crystal, symmetry, system, functional, substitutional energy [eV]
KMgTlSiTe4, I222, "point defect Ag_Mg, substituted fraction x = 1/4", r2SCAN, 2.50